Compound & Symmetry & Case & Functional & Result \\
\hline
AsClFePd & Pmm2 & - & rev-vdW-DF2 & density of states within about 0.2 eV of the Fermi energy 0.858 states/eV per atom; avg. Fermi velocity v_F 1.968 10⁵ m/s; spin polarization P close to the Fermi level -40.65 %; maximum spin magnetic moment on a single atom 2.767 μB \\
MoN2W & Pmm2 & +6.75% shear, axes [010] and [100] & DFT-LDA & density of states within about 0.2 eV of the Fermi energy 0.532 states/eV per atom; avg. Fermi velocity v_F 5.198 10⁵ m/s \\